Experimentally, unstrained SiC (4H, P63mc) has a hole mass of 1 m_e (density-of-states). 24R-silicon carbide (+3% biaxial strain in (0001), no Poisson relaxation) was studied in mBJ, where its direction-averaged hole mass m_h (harmonic mean) equals 0.525 m₀.
AlBAs₂ (space group I2₁2₁2₁, orthorhombic) (-3% uniaxial deformation along [001], cell otherwise fixed) was studied in DFT (r2SCAN), where its direction-averaged hole mass m_h (harmonic mean) equals 0.254 m₀, its E_strain equals 7.824 meV atom⁻¹ and its axial stress under uniaxial loading (tensile positive) equals -4.648 GPa.
RbAgO (space group I4/mmm, tetragonal) (same cell size and shape as CsAgO) was studied in DFT (LDA) (remark: doubtful), where its direction-averaged hole mass m_h (harmonic mean) equals 3.376 m₀.
MgZn2Se3 (space group Imm2) (+3% uniaxial strain along [001]) was studied in WC, where its direction-averaged hole mass m_h (harmonic mean) equals 0.305 m₀, its E_strain equals 2.519 meV atom⁻¹ and its axial stress under uniaxial loading (tensile positive) equals 1.149 GPa.
ordered SnGe₁.₅Si₀.₅N₄ (space group Cm, monoclinic) (under uniaxial strain of -2.4% in the [001] direction) was studied in PW91 (remark: doubtful), where its direction-averaged hole mass m_h (harmonic mean) equals 0.867 m₀.
ordered PbHf₀.₅Ti₀.₅O₃ (space group I4mm, tetragonal) was studied in WC, where its direction-averaged hole mass m_h (harmonic mean) equals 0.510 m₀.
A freestanding sheet of ordered Sn₀.₅Ge₀.₅Se₀.₂₅Te₀.₇₅ (biaxial strain ε_∥ = -0.8%) was studied in rev-vdW-DF2 (remark: doubtful: the gap is so narrow that the bands may be inverted), where its direction-averaged hole mass m_h (harmonic mean) equals 0.090 m₀.
Within GFN1-xTB (tight binding), NbReMo₂Se₈ (space group Imm2, orthorhombic) (remark: doubtful: it relaxed to a cell whose proportions differ from the given one's by over 8%) is found to have a direction-averaged hole mass m_h (harmonic mean) of 0.308 m₀, a VRH shear modulus G of 24.72 GPa, an E_VRH of 63.46 GPa and a Poisson's ratio ν_H in the Hill approximation of 0.284.
SnWO5 (space group Pm) (+1.5% biaxial strain in the (001) plane) was studied in DFT (PBEsol) (remark: doubtful: the gap is so narrow that the bands may be inverted), where its direction-averaged hole mass m_h (harmonic mean) equals 2.132 m₀.
BaPS₃ (space group P2₁/c, monoclinic) was studied in DFT (r2SCAN), where its direction-averaged hole mass m_h (harmonic mean) equals 1.311 m₀.
Within DFT (PBEsol), Sr₂LaNbO₆ (space group Pmm2, orthorhombic) ((001)-plane biaxial strain: -3%) (remark: doubtful) is found to have a direction-averaged hole mass m_h (harmonic mean) of 2.787 m₀.
Within DFT (r2SCAN), titanium orthosilicate (space group P2, monoclinic) (under uniaxial strain of -2.4% in the [010] direction) (remark: doubtful) is found to have a direction-averaged hole mass m_h (harmonic mean) of 2.175 m₀.
YScAlN₃ (space group Imm2, orthorhombic) was studied in AM05, where its direction-averaged hole mass m_h (harmonic mean) equals 0.377 m₀.
Within DFT (PBEsol), BaSrPdO₃ (space group Imm2, orthorhombic) is found to have a direction-averaged hole mass m_h (harmonic mean) of 2.099 m₀.
Within DFT (r2SCAN), MgIn₂HfO₆ (space group P3̄m1, trigonal) (under uniaxial strain of +1.5% in the [112̄0] direction) (remark: doubtful) is found to have a direction-averaged hole mass m_h (harmonic mean) of 1.707 m₀.
Within DFT (LDA), LiNbO3-type zinc metagermanate ((101̄0)-plane biaxial strain: +2%) is found to have a direction-averaged hole mass m_h (harmonic mean) of 2.320 m₀, an E_strain of 8.657 meV atom⁻¹ and a mean in-plane stress σ_∥ (positive = tensile) of 7.280 GPa.
GaAl₅P₃As₃ (space group P3m1, trigonal) ((0001)-plane biaxial strain: -1%) was studied in DFT (LDA), where its direction-averaged hole mass m_h (harmonic mean) equals 0.294 m₀, its E_strain equals 2.430 meV atom⁻¹ and its mean in-plane stress σ_∥ (positive = tensile) equals -1.871 GPa.
Zn₃S₂Se (space group P3m1, trigonal) (at a pressure of 1.5 GPa) was studied in DFT (PBE), where its direction-averaged hole mass m_h (harmonic mean) equals 0.334 m₀.
Within DFT (PBE), TaNbO5 (space group Cm) (remark: doubtful: it relaxed to a cell whose proportions differ from the given one's by over 8%) is found to have a direction-averaged hole mass m_h (harmonic mean) of 1.272 m₀.
Within mBJ, PbMg₂SeTe₂ (space group Imm2, orthorhombic) (remark: doubtful) is found to have a direction-averaged hole mass m_h (harmonic mean) of 1.270 m₀.
Experiment gives unstrained GaP (F-43m) a hole mass of 0.6 m_e (single value). Within r2SCAN+D4, wurtzite GaP (space group P63mc) (+2.4% uniaxial strain along [11-20], other dimensions held) is found to have a direction-averaged hole mass m_h (harmonic mean) of 0.277 m₀, an E_strain of 5.773 meV atom⁻¹ and an axial stress under uniaxial loading (tensile positive) of 3.951 GPa.
NaLaSn₂O₆ (space group Fm3̄m, cubic) (at a pressure of 2.5 GPa) was studied in mBJ (remark: doubtful), where its direction-averaged hole mass m_h (harmonic mean) equals 1.427 m₀.
Within DFT (r2SCAN), Ba3Hf2SnO9 (space group Cmmm) (at 10 GPa) (remark: doubtful) is found to have a direction-averaged hole mass m_h (harmonic mean) of 1.155 m₀.
In₂GaP₃ (space group Imm2, orthorhombic) (under uniaxial strain of +0.75% in the [100] direction) was studied in GLLB-SC, where its direction-averaged hole mass m_h (harmonic mean) equals 0.217 m₀.
ordered CsPbCl₁.₅Br₁.₅ (space group P4mm, tetragonal) was studied in DFT (PBEsol), where its direction-averaged hole mass m_h (harmonic mean) equals 0.325 m₀.
Within DFT (r2SCAN), delafossite YCuO₂ (space group R3̄m, rhombohedral) (at a pressure of 1.5 GPa) (remark: doubtful) is found to have a direction-averaged hole mass m_h (harmonic mean) of 2.996 m₀.
Within SCAN, chromium monoxide (space group P4₂/mmc, tetragonal) (remark: doubtful) is found to have a direction-averaged hole mass m_h (harmonic mean) of 1.339 m₀.
Ag2In2SeS3 (space group C2) was studied in DFT (r2SCAN), where its direction-averaged hole mass m_h (harmonic mean) equals 0.309 m₀, its VRH shear modulus G equals 14.53 GPa, its E_VRH equals 40.11 GPa, its Poisson's ratio ν_H in the Hill approximation equals 0.381 and its longitudinal sound velocity v_l (polycrystalline) equals 3.859 km s⁻¹.
ordered Zr₀.₅Hf₀.₅O₂ (space group P4̄m2, tetragonal) (at a pressure of 9 GPa) was studied in DFT (r2SCAN) (remark: doubtful), where its direction-averaged hole mass m_h (harmonic mean) equals 1.134 m₀.
Measurements on unstrained YCrO3 (Pnma) find an ordered moment of 2.96 μB (for Cr, 4.2 K). Within DFT (PBE), yttrium chromite (space group Pnma, orthorhombic) ((100)-plane biaxial strain: -2%) (remark: not the ground state) is found to have a direction-averaged hole mass m_h (harmonic mean) of 2.417 m₀, a largest atomic spin magnetic moment of 2.745 μ_B, an E_strain of 8.798 meV atom⁻¹ and a mean in-plane stress σ_∥ (positive = tensile) of -6.262 GPa.
Within DFT (PBE), ordered Cd₀.₂₅Zn₀.₇₅S₀.₅Te₀.₅ (space group Cmm2, orthorhombic) (under uniaxial strain of +0.5% in the [001] direction) is found to have a direction-averaged hole mass m_h (harmonic mean) of 0.207 m₀, an E_strain of 0.070 meV atom⁻¹ and an axial stress under uniaxial loading (tensile positive) of 0.185 GPa.
Within PBE+D3(BJ), ordered AlP₀.₂As₀.₄Sb₀.₄ (space group Cm, monoclinic) (under uniaxial strain of -1.2% in the [001] direction) is found to have a direction-averaged hole mass m_h (harmonic mean) of 0.334 m₀.